Calculated properties

## Fe₄As [No. 166]
r2SCAN meta-GGA results
E_form: 0.0 eV per atom